LaZnGa (P63mc)
functional: DFT-PBEsol
magnetic moment: 0.0 Bohr magnetons per atom

trigonal lithium hexafluorostannate (Li2SnF6) (P-31m, no. 162)
functional: r2SCAN+rVV10
ΔEf: -3.0 eV/atom

monoclinic PdS6Cl2 (P21/c, no. 14)
functional: vdW-DF3-opt2
cell volume per atom: 26 Å3/atom

orthorhombic Ho2Pt (Pnma, no. 62), (001) surface plane
functional: learned potential, on a structure that it relaxed and DFT didn't
adsorption energy of atomic nitrogen with the structure optimized and evaluated by a machine-learning potential: -2.31 eV

Ti2MoSb2 (I4/mmm)
functional: DFT (r2SCAN)
ΔEf: -0.3 eV/atom

GaAs: GaAs with 3 As removed, in charge state −1, structure c8ab58
functional: DFT (r2SCAN)
relative energy (starting structure = 0): -1.30 eV

orthorhombic Lu4In2Se7 (Cmmm, no. 65)
functional: r2SCAN+rVV10
ΔEf: -1.7 eV/atom

Ba impurity in a 25 nm Ga26In10N36 layer
functional: VASP (PBE+U)
defect level position above Ev: 1.030 eV
electron-capture barrier energy: 0.324 eV
base-10 logarithm of the SRH lifetime τ_SRH: -5.82 s
internal quantum efficiency η_int at J = 1000 A·cm⁻²: 62.8 %